1. gas-phase protolysis Ru(C2H5)Cp(CO)2 + HI → Ru(C2H5)I(CO)2 + CpH: PBE0-D3(BJ)//ωB97X-D3(BJ) (remark: the same calculation in ωB97M-V missed its lab check on activation energies) activation enthalpy at 298 K (from separated reactants, singlet path) 99.0 kJ/mol
2. the gas-phase reaction Ti(NMe2)4 + HF → TiF(NMe2)3 + HNMe2: CCSD(T)//PBE0-D3(BJ) (remark: not checked against measurements; the reactants first form a complex; the barrier from the reactants' complex may be much higher) activation enthalpy at 298 K (one step, from separated reactants) -36.3 kJ/mol